Simulation summary

When PuAl3 (Pm-3m) is calculated with GGA-PBEsol (remark: not the ground state), the volume is 18.7 Å³ per atom.